DFT results

We ran rev-vdW-DF2 on C40 vanadium disilicide (remark: not checked against measurements) and found that its Gibbs formation energy at 200 °C, harmonic phonons is -0.419 eV per atom, its Gibbs formation energy at 300 °C, harmonic phonons is -0.414 eV per atom and its Gibbs formation energy at 400 °C, harmonic phonons is -0.410 eV per atom.

When an ordered substitutional alloy with Y occupying 1/8 of the Al sites in aluminum nitride in P6_3mc, hexagonal (wurtzite phase, neutral Al7YN8 cell with P3m1 symmetry, sheared on the (10-10) plane in the [-12-10] direction, all other stresses relaxed to zero) is calculated with r2SCAN meta-GGA, the ΔV/V0 at shear strain γ = 21% is -2.1 %, the ΔV/V0 at shear strain γ = 24.5% is -2.8 % and the ΔV/V0 at shear strain γ = 28% is -3.5 %.

We ran r²SCAN+rVV10 on an O atom (in C2H5O3Zn; bonded to O and Zn) of the adsorbed product of the step O-ZnEt* + O3 → O-Zn(OOOEt)* (earlier: ZnEt2 binds at O-H and loses Et as C2H6) on hydroxylated wurtzite ZnO(0001), with 5.6 bridging OH per nm² (coverage 0.92 per nm²) (remark: the slab has an unscreened polarization field; the product may have lower forms) and found that its bonded O–O distance is 1.42 Å, its interatomic distance between bonded O and Zn atoms is 1.86 Å and its perpendicular height above the outermost heavy atom of the adsorbate-free substrate is 3.2 Å.

When Ti-O bond breaking by H2O in the water-solvated Ti(OH)3-OTi(OH)3 cluster model of TiO2 (hydrolyzed in pure water, 3 more waters included explicitly) is calculated with ωB97M-V/SMD//B3LYP-D4 (remark: this method missed its lab check; includes the metal's uptake of water; the metal may hold too few waters; forms with a further bridge, which can be much lower, were left out), the ΔG(separated reactants → reactant complex) at 25 °C is 5.3 kJ/mol, the ΔG‡ (Ti–O cleavage, 25 °C, vs. separated reactants) is 46.4 kJ/mol and the ΔGPC relative to isolated reactants (T = 25 °C) is 35.3 kJ/mol.

When Al incorporated on the Zr sublattice complexed with a vacancy on the O sublattice in monoclinic HZO in Pc, monoclinic (polar orthorhombic phase, Hf and Zr in alternate (001) planes, charge +2, spin 1/2, on the O site with 2 Hf and 2 Zr at a mean 2.19 Å, about C1 symmetry, nucleus: O with 2 Zr at 2.04 to 2.29 Å and 1 Hf at 2.07 Å, 2.61 Å from the atom with the most spin) is calculated with HSE06 hybrid DFT, the a_iso(¹⁷O) is -16.1 MHz, the ¹⁷O axial hyperfine parameter b with A∥ = a + 2b is -11.5 MHz, the e²qQ/h for ¹⁷O is 1.65 MHz, the ηQ is 0.67, the local spin population from Voronoi analysis is 0.065 electrons and the site-projected net spin of s character (PAW sphere) is 0.002 electrons.

We ran r2SCAN meta-GGA on an O atom (bonded to 2 Ga and 1 Zn at 1.87 to 1.99 Å) in low-density a-InGaZnO4 model with ρ = 5.53 g·cm⁻³ (defect-free quenched configuration #8) (remark: such values missed their lab check; a learned potential made the glass; the sign means little, as η is near 1) and found that its ¹⁷O quadrupolar coupling constant C_Q is 4.42 MHz and its asymmetry parameter η of the electric field gradient tensor is 0.91.

When the 180° DW on (10-10) in wurtzite-type Ga0.870Sc0.130N (zigzag inversion domain boundary (IDB*), single random configuration of 216 sites) is calculated with PBEsol on r²SCAN+rVV10 geometries (remark: not checked against measurements), the domain-wall energy is 253 mJ/m² and the mean domain-wall motion barrier (rigid planar wall, one step) is 472 mJ/m².

When an O atom (bonded to 1 In, 1 Ga and 1 Zn; 2.62 Å from the defect) at an O vacancy holding one H (charge -1; as H on metal; the missing O was bonded to 2 In, 1 Ga and 1 Zn; nearest metals Ga at 2.0 Å, In at 2.2 Å, In at 2.2 Å, Zn at 2.3 Å and In at 3.4 Å) in amorphous InGaZnO_x (In/Ga/Zn molar ratio 5/1/3) is calculated with r2SCAN meta-GGA (remark: such values missed their lab check; a learned potential made the glass; it may ionize in a larger cell; metals trap two of the electrons, and in HSE06 such forms are almost never as stable as charge +1), the ¹⁷O quadrupolar coupling constant C_Q is 5.05 MHz and the asymmetry parameter η of the electric field gradient tensor is 0.30.

When an H atom (neighbours In at 1.86 Å (which has 4 O), Zn at 1.94 Å (3 O), In at 2.28 Å (5 O); nearest O at 2.55 and 2.58 Å) at an O vacancy holding two H (charge 0; as two H on metals; the missing O was bonded to 3 In and 1 Zn; nearest metals In at 2.0 Å, In at 2.2 Å, In at 2.3 Å, Zn at 3.1 Å and Ga at 3.6 Å) in amorphous InGaZnO_x (In/Ga/Zn molar ratio 2/1/1) is calculated with HSE06 on r²SCAN geometries (remark: such values missed their lab check, which had only other elements; a learned potential made the glass), the ²H QCC (C_Q) is 0.053 MHz and the asymmetry parameter η of the electric field gradient tensor is 0.28.

When AlEt3 adsorbed on amorphous Al2O3 with 7.2 F per nm² (coverage 0.90 per nm², intact) is calculated with ωB97M-V//r²SCAN+rVV10 (remark: not checked against measurements; partly dissociated, with a bond stretched by over 18%; one small patch, and a learned potential made the glass; counts from the monomer, though the vapour can be largely dimers; the surface is metastable, as it has a lower form; a bond of the surface opens), the adsorption energy E_ads (negative = exothermic) is -1.70 eV.

When the dissociative attachment of a free electron to CI3 (gas phase, products CI2⁻ and I) is calculated with ωB97M-V//ωB97X-D3(BJ) (remark: not checked against measurements), the minimum energy thermochemically required for the reaction at 0 K is -0.34 eV.

When an O atom (bonded to 2 In and 1 Ga; 3.24 Å from the defect) at interstitial H (charge -1; as H on metal; nearest metals In at 1.8 Å, Zn at 2.0 Å, In at 2.8 Å, Ga at 2.9 Å and Zn at 3.2 Å) in amorphous InGaZnO_x (In/Ga/Zn molar ratio 1/3/2) is calculated with HSE06 on r²SCAN geometries (remark: such values missed their lab check; a learned potential made the glass; usually not the lowest form at this charge), the ¹⁷O quadrupolar coupling constant C_Q is 3.40 MHz.

When monoclinic (P21/c) HfO2 (stress-free) is calculated with r2SCAN meta-GGA (remark: not checked against measurements), the mean electronic dielectric constant is 4.55.

We ran optB88-vdW//rev-vdW-DF2 on the surface reaction Ir(hfac)(CO)2(ads) → Ir(CO)2(ads) + hfac(ads) on Ir(211) (hfac: hexafluoroacetylacetonate) (remark: this method puts whole depositions too far uphill) and found that its reaction energy with each species adsorbed separately is -0.74 eV.

When gaseous NFCl⁺ (singlet, cation of: chlorofluoronitrogen) is calculated with ωB97X-D3(BJ), the Hirshfeld charge on N is 0.27 e, the Hirshfeld charge on F is 0.19 e and the Hirshfeld charge on Cl is 0.54 e.

We ran r²SCAN+rVV10 on the reaction Ru(chd)(CO)3 → Ru(chd)(CO)2* + CO* (Ru(chd)(CO)3 = tricarbonyl(1,3-cyclohexadiene)ruthenium) at a full inhibitor layer of pyridine (bound by pyridine → C5H4N* + ½ H2; 4.5 per nm²), less one molecule per cell, on bare TiN(100) (1.78 nm² cell) (remark: not checked against measurements) and found that its apparent barrier (transition state vs. separated reactants) is 1.06 eV, its reaction barrier from the adsorbed state is 1.63 eV, its change in transition-state energy due to the inhibitor (inhibited − uninhibited, most favorable site on each) is 1.99 eV and its reaction energy from the separated reactants to the adsorbed products is 0.17 eV.